First-principles data

crystal, symmetry, system, theory, remark, result
Sc3InO, No. 221, -, HSE06, -, density of states within about 0.2 eV of the Fermi energy 0.496 states/eV per atom
NbTiMo2, No. 216, in the NbWMo2 lattice, LAK, -, density of states within about 0.2 eV of the Fermi energy 1.156 states/eV per atom; average electron speed at the Fermi level 4.859 10⁵ m/s
BaPd2P2, P4/mmm, on the lattice of CaPd2P2, HSE03+SOC, -, density of states within about 0.2 eV of the Fermi energy 0.268 states/eV per atom
LuZr3In2, P-3m1, -, HSE06, -, density of states within about 0.2 eV of the Fermi energy 0.670 states/eV per atom; Hill-averaged shear modulus GH 49.71 GPa; Young's modulus E in the Hill approximation 126.0 GPa; elastic stiffness constant C11 169.6 GPa; elastic stiffness constant C12 85.03 GPa; elastic stiffness constant C13 38.19 GPa
YRu2Zn2C, No. 123, -, optPBE-vdW, -, density of states within about 0.2 eV of the Fermi energy 0.501 states/eV per atom
Y2LuAlO, No. 123, P = 10 GPa, optB86b-vdW, -, density of states within about 0.2 eV of the Fermi energy 0.508 states/eV per atom
CoIn2, No. 140, -, optB88-vdW, doubtful, density of states within about 0.2 eV of the Fermi energy 0.845 states/eV per atom
Pb2S3, No. 166, -, rev-vdW-DF2, -, density of states within about 0.2 eV of the Fermi energy 0.534 states/eV per atom
W3RuN4, No. 156, -, AM05, -, density of states within about 0.2 eV of the Fermi energy 0.627 states/eV per atom
TiNbRu2, P4/mmm, +2.4% shear strain between [100] and [001], PBEsol, -, density of states within about 0.2 eV of the Fermi energy 1.022 states/eV per atom; average electron speed at the Fermi level 3.230 10⁵ m/s; elastic strain energy 2.417 meV per atom; shearing stress (τ) 2.125 GPa
Ti5Ru, No. 65, +2% [100] uniaxial strain, TM, -, density of states within about 0.2 eV of the Fermi energy 1.218 states/eV per atom
beta-molybdenum digermanide, -, "uniaxial [001] strain of +1.6%, laterally clamped", HSE06, -, density of states within about 0.2 eV of the Fermi energy 0.095 states/eV per atom; elastic strain energy 4.613 meV per atom; uniaxial stress (tension positive) 5.985 GPa
MnRu3Ga2, P-3m1, -, OFR2, -, density of states within about 0.2 eV of the Fermi energy 0.600 states/eV per atom; spin polarisation near the Fermi level 17.58 %; largest atomic spin magnetic moment 2.658 μ_B
C2Si3, No. 8, -, HSE06, doubtful, density of states within about 0.2 eV of the Fermi energy 0.136 states/eV per atom
Y2NiCu, No. 38, in the La2NiCu lattice, r2SCAN, -, density of states within about 0.2 eV of the Fermi energy 0.769 states/eV per atom; average electron speed at the Fermi level 3.668 10⁵ m/s; isotropically averaged Drude plasma energy 3.503 eV; direction-averaged resistivity scaling figure of merit (ρ0λ) 16.95 10⁻¹⁶ Ω m²
TiPd5Sb, No. 123, -, LAK, -, density of states within about 0.2 eV of the Fermi energy 0.435 states/eV per atom
Mo2TiC3, I4/mmm, -, vdW-DF2, -, density of states within about 0.2 eV of the Fermi energy 0.516 states/eV per atom
TaSi, I41/amd, -, HSE06, -, density of states within about 0.2 eV of the Fermi energy 0.491 states/eV per atom; average electron speed at the Fermi level 6.254 10⁵ m/s
TiW3, No. 123, -, OFR2, -, density of states within about 0.2 eV of the Fermi energy 0.903 states/eV per atom; average electron speed at the Fermi level 4.904 10⁵ m/s
TiRu2Al3, No. 123, in the TiCo2Al3 lattice, PBEsol, -, density of states within about 0.2 eV of the Fermi energy 0.782 states/eV per atom; isotropically averaged Drude plasma energy 5.510 eV; unscreened plasma energy in the basal plane 5.884 eV; unscreened plasma frequency along c 4.676 eV; direction-averaged resistivity scaling figure of merit (ρ0λ) 7.669 10⁻¹⁶ Ω m²; ρ0λ within the basal plane 6.586 10⁻¹⁶ Ω m²
NbW2RuN4, P3m1, -, HSE12s, -, density of states within about 0.2 eV of the Fermi energy 0.409 states/eV per atom
HfCuZn6, No. 123, -, LDA (VWN), -, density of states within about 0.2 eV of the Fermi energy 0.281 states/eV per atom
TaCr2N, Cmmm, -, LDA, -, density of states within about 0.2 eV of the Fermi energy 0.744 states/eV per atom; average electron speed at the Fermi level 3.017 10⁵ m/s
Nb3Mo3RuIr, No. 25, -, rev-vdW-DF2, -, density of states within about 0.2 eV of the Fermi energy 0.988 states/eV per atom